Computed values

YOsGe3 [No. 107] by r2SCAN with spin-orbit coupling => average spin splitting at the Fermi level (r2SCAN) 156 meV
Rh6PbAs4 [No. 187] by r2SCAN with spin-orbit coupling => average spin splitting at the Fermi level (r2SCAN) 45 meV
InTaS2 [No. 160] by r2SCAN with spin-orbit coupling => average spin splitting at the Fermi level (r2SCAN) 111 meV
TaSeS [No. 160] by r2SCAN with spin-orbit coupling => average spin splitting at the Fermi level (r2SCAN) 204 meV
YAuSi [No. 186] by r2SCAN with spin-orbit coupling => average spin splitting at the Fermi level (r2SCAN) 25 meV
Nb2Pt3Sn2Sb [No. 44] by r2SCAN with spin-orbit coupling => average spin splitting at the Fermi level (r2SCAN) 60 meV
Zr3W2NiSi3 [No. 38] by r2SCAN with spin-orbit coupling => average spin splitting at the Fermi level (r2SCAN) 102 meV
KAgBi3 [I4mm] by r2SCAN with spin-orbit coupling => average spin splitting at the Fermi level (r2SCAN) 270 meV
Rh6TlAs4 [No. 187] by r2SCAN with spin-orbit coupling => average spin splitting at the Fermi level (r2SCAN) 33 meV
Au3TlBi2 [P3m1] by r2SCAN with spin-orbit coupling => average spin splitting at the Fermi level (r2SCAN) 169 meV
Au3Tl2Bi [No. 156] by r2SCAN with spin-orbit coupling => average spin splitting at the Fermi level (r2SCAN) 164 meV
PbInNbS2 [No. 160] by r2SCAN with spin-orbit coupling => average spin splitting at the Fermi level (r2SCAN) 202 meV